DFT results

1. HfNb8 (No. 12): r2SCAN meta-GGA unscreened plasma frequency 5.55 eV, vF,rms 4.01 ×10⁵ m/s, electrical resistivity times electron MFP 6.87 ×10⁻¹⁶ Ω m², smallest principal plasma frequency 4.74 eV, largest principal value of ωp 6.70 eV, ρλ along the most favorable axis 4.65 ×10⁻¹⁶ Ω m²
2. Ba5Ag2Bi (No. 140): r2SCAN meta-GGA unscreened plasma frequency 1.41 eV, vF,rms 2.47 ×10⁵ m/s, electrical resistivity times electron MFP 65.6 ×10⁻¹⁶ Ω m², smallest principal plasma frequency 1.05 eV, largest principal value of ωp 1.56 eV, ρλ along the most favorable axis 55.1 ×10⁻¹⁶ Ω m²